DFT results

[RPBE on rescaled r²SCAN geometries] cubic CoSi2 (cobalt disilicide) (Fm-3m), neutral Si-site vacancy (V_{Si}), with pure silicon as the reservoir for the removed atom (remark: not checked against measurements): defect formation energy = 2.00 eV